First-principles data

According to PBEsol, IrCu [R-3m] (remark: without LO-TO splitting) has a maximum zone-center phonon frequency (no LO-TO splitting) of 267 1/cm. According to PBEsol, Ag4CuIn [P3m1] has a c-axis resistivity scaling figure of merit (ρ_0λ) of 11.57 10⁻¹⁶ Ω m². According to HSE06, ZnRh3 [I4/mmm] has a DOS within ~0.2 eV of E_F of 0.466 states/eV per atom and a Fermi-surface average of v_F of 4.381 10⁵ m/s. According to r²SCAN+rVV10, NaLi3Be2Te2S2 [Cm] (remark: doubtful: the cell and its end members may not have kept one structure) has an excess enthalpy over a mechanical mixture of Cm NaLi3Be2S4 and Cm NaLi3Be2Te4 of 22.41 meV atom⁻¹. According to PBEsol+SOC, Hf2ZrVN4 [Pmmm] has a DOS within ~0.2 eV of E_F of 0.449 states/eV per atom, a maximum spin magnetic moment on a single atom of 1.319 μB and a magnitude of the largest atomic orbital magnetic moment of 0.020 μB. At the HSE06+BSE level, InSbO3 [Pna21] shows a RI at 589 nm (incl. excitons) of 2.274. At the HSE06 level, AgInSb2 [Pmm2] (remark: doubtful: it relaxed to a cell whose proportions differ from the given one's by over 8%) shows a calculated band gap E_g of 0.0 eV. At the AM05 level, V4Rh [C2/m] shows a DOS within ~0.2 eV of E_F of 0.858 states/eV per atom. According to PBEsol, PdPtGe [F-43m] has a DOS within ~0.2 eV of E_F of 0.497 states/eV per atom and a Fermi-surface average of v_F of 5.926 10⁵ m/s. At the PBEsol level, ZrCuGa5 [P4/mmm] shows a crystallographic density D_x of 7.244 g/cm3, an average nearest-neighbor distance of 2.591 angstrom, a unit-cell parameter a of 4.195 angstrom, a unit-cell parameter c of 6.557 angstrom and a ⟨d⟩ from the Cu site to its 8 NNs of 2.481 angstrom. According to PBEsol, Rb2Na2ZrS3Se [P1] has a bulk modulus B of 12 GPa. At the HSE06 level, Ca2BiSbO6 [R-3] (P = 2 GPa) shows a calculated minimum direct energy gap of 4.297 eV.